{"formula": "chalcopyrite AgGaSe2", "sg": "I-42d", "case": "Se on Ga's site, in the growth that favours it most", "xc": "r2SCAN+rVV10 with HSE06 band edges", "ΔH_f (E_F = E_VBM + E_g/2) [eV]": 1.71}